Computed values

Ni1 Si2 (No. 225), Os(Si); DFT-r2SCAN; Bader charge of Os: -0.83 e; magnetic moment of Os: 0 μB; relaxation volume: -2.2 Å³; shortest Os-Si distance: 2.50 Å; shortest Os-Ni distance: 2.60 Å
Nb4N3 (I4/mmm), Os migration by the vacancy mechanism, on Nb's site, paired with a vacancy of Nb; DFT-r2SCAN; Bader charge of Os (in the lowest state): 0.27 e; magnetic moment of Os (in the lowest state): 0 μB; relaxation volume (in the lowest state): -6.8 Å³; shortest Os-N distance (in the lowest state): 2.05 Å
ZrB2 (P6/mmm), Os on B's site; DFT-r2SCAN; Bader charge of Os: -1.50 e; magnetic moment of Os: 0 μB; relaxation volume: 18.0 Å³; shortest Os-B distance: 2.03 Å
C1 Zr1 (No. 225), vacancy-assisted osmium migration, on C's site, paired with a vacancy of C; DFT-r2SCAN; Bader charge of Os (at the transition state): -0.73 e; magnetic moment of Os (at the transition state): 0 μB; relaxation volume (at the transition state): 21.6 Å³; shortest Os-C distance (at the transition state): 1.99 Å; shortest Os-Zr distance (at the transition state): 2.29 Å